First-principles data

an additional B atom in a-Ta₄N₅ (in one cell, at the highest saddle of the easiest endless path, with nearby atoms N 1.44, N 1.55, Ta 2.41, Ta 2.47, Ta 2.71 Å away, without zero-point energy) was studied in PBEsol on rescaled r2SCAN geometries (remark: not checked against measurements; a most stable site has a host atom moved to another place, and a lower one may have been missed; for H in metallic glasses such barriers are mostly above the measured ones; a learned potential made the glass), where its E_a,diff equals 2.51 eV.
Within rev-vdW-DF2, the sublimation Bi2(Et)4(s) → Bi2(Et)4(g) (molecular solid, P21/c, 2 f.u. per primitive cell) (remark: this method missed its lab check on differences between like compounds; probably too high, as the crystal has no thermal expansion or disorder) is found to have a Δ_subS at 298 K and 1 bar of 243 J/(mol K).
the gas-phase oxidative addition of HF to Ru(CO)₄ to form RuHF(CO)₄ was studied in CCSD(T)//ωB97X-D3(BJ) (remark: the same calculation in ωB97M-V missed its lab check on transition metals' reaction enthalpies), where its molar reaction enthalpy Δ_rH at T = 298 K equals -59.1 kJ/mol.
MgZnO₂ (Pmc2₁) with Ce replacing 3.12% of the Zn atoms, a dopant density of 6.6×10²⁰ cm⁻³ (ordered alloy, periodic dopants in charge state q = 0, undoped lattice parameters from r2SCAN, w/o SOC) was studied in TASK on r2SCAN geometries (remark: not checked against measurements), where its Fermi level relative to the conduction band minimum of the undoped host at the same electron concentration with a jellium background equals 0.691 eV.
A defect pair of Cl substituting for O and Ga substituting for Zr in m-ZrO₂ (charge +1, spin 1/2, on the O site with 3 Zr at a mean 2.09 Å, about C1 symmetry, nucleus: Ga with 4 O at 1.89 to 2.07 Å and 1 Cl at 2.34 Å, part of the defect, 2.57 Å from the atom with the most spin) was studied in PBEsol on HSE06 geometries (remark: this charge is never the stable one; the isotropic part lacks core polarization), where its isotropic hf interaction constant a of ⁶⁹Ga equals -16.6 MHz and its dipolar hyperfine coupling T(⁶⁹Ga) (A∥ = A_iso + 2T) equals 0.86 MHz.
Pd substituting for Ti in Ru1 Ti1 (Pm3̄m, #221) was studied in PBEsol on r2SCAN geometries (remark: not checked against measurements; may not be converged with the cell's size), where its Pd impurity formation energy, referenced to bulk Pd and bulk Ti equals 2.12 eV.
Within HSE, Sn on P's site in zinc-blende GaP (F-43m) (charge +1, spin 1, about C3v symmetry, nucleus: Ga with 3 P at 2.35 Å and 1 Sn at 2.53 Å, 2.53 Å from the atom with the most spin) (remark: the ground state is unsure; rough, as it's sensitive to the k-mesh; the isotropic part lacks core polarization) is found to have an isotropic hf interaction constant a of ⁶⁹Ga of -49.8 MHz and a dipolar hyperfine coupling T(⁶⁹Ga) (A∥ = A_iso + 2T) of -1.76 MHz.
Within ωB97M-V/SMD//B3LYP-D4, the first transition state in the aqueous cleavage of the Si-Si bond of SiH(OH)-Si on an edge of a ten-atom cage cut from silicon and capped with H, as on a (100) face (a cluster model of silicon) by NH2O⁻ (3 further explicit waters, etchant at 1 mol/L, associative path; at this point: Si-O forms and H transfer) is found to have a Wiberg bond index of the Si–Si bond to the leaving group of 0.94, an intrinsic atomic orbital (IAO) charge on the Si center of 0.78 e, an IAO partial charge of the leaving silicon atom of 0.00 e and a Wiberg bond index (WBI) for the incipient Si–O bond of 0.13.
Within PBEsol ΔSCF on r2SCAN+rVV10 geometries, a C atom (in CHO; bonded to H and O, and to N of the surface) of reacted HCOOH (split into OH (on Si) and CHO (on N and Si)) on adsorbate-free β-Si₃N₄(0001) (θ = 0.67 nm⁻²) (remark: not checked against measurements; the surface is metastable, as it has a lower form; other products may be lower; less sure, as electrons probably drifted into a level that the hole pulls down) is found to have a ΔBE(C 1s) vs. C bonded to H and 2 O in HCOOH(g) of -2.17 eV.
Within GGA-PBEsol, monoclinic Hf₀.₅Zr₀.₅O₂, space group P21/c, doped with strontium (3.12% of cation sites) and containing 1.56% compensating oxygen vacancies (coherent with the (111) plane of the polar phase at +3% biaxial strain, in its own most stable orientation, one SQS supercell (Zr₁₆Hf₁₅SrO₆₃)) (remark: not checked against measurements) is found to have an energy referenced to the polar Pca21 film of -46.5 meV per formula unit.
The reaction (O)2Zr(NMe2)2* + H2O → (O)2Zr(NMe2)(OH)* + HNMe2 (co-reactant's ligand exchange; following O-H* + Zr(NMe2)4 → O-Zr(NMe2)3* + HNMe2 and then O-H* + O-Zr(NMe2)3* → (O)2Zr(NMe2)2* + HNMe2; the grafted Zr is bonded to two O and one OH of the surface) on non-crystalline SiO₂ bearing 4.1 surface OH groups per nm² (simulation cell of area 1.45 nm²) was studied in transition-state theory on HSE06-D3(BJ)//r2SCAN+rVV10 (remark: r2SCAN+rVV10 missed its lab check on barriers; a barrierless path may exist; one patch of a glass that a learned potential made), where its log10 reaction rate (s⁻¹ per free site, from the gas, 1 Torr, 300 °C) equals 4.8, its log10 reaction rate (s⁻¹ per free site, from the gas, 1 Torr, 400 °C) equals 4.4, its common logarithm of the rate coefficient in s⁻¹ for reaction from the adsorbed state at T = 100 °C equals 7.9, its common logarithm of the rate coefficient in s⁻¹ for reaction from the adsorbed state at T = 200 °C equals 9.0, its common logarithm of the rate coefficient in s⁻¹ for reaction from the adsorbed state at T = 300 °C equals 9.6 and its common logarithm of the rate coefficient in s⁻¹ for reaction from the adsorbed state at T = 400 °C equals 10.1.
Within r²SCAN, Na on Zn's site next to interstitial H in zinc-blende ZnS (F-43m) (in its lowest form at each charge) (remark: not checked against measurements) is found to have a defect relaxation volume for q = 0 of 15.4 Å³, a dE_f/dε for biaxial strain in the (001) plane, tension positive, q = 0 of -61 meV/%, a rate of change of the formation energy with uniaxial-stress tensile strain along [110], q = 0, lowest value over orientations of -51 meV/% and a maximum ∂E_form/∂ε over orientations, uniaxial tension along [110] with lateral relaxation, charge state 0 of -12 meV/%.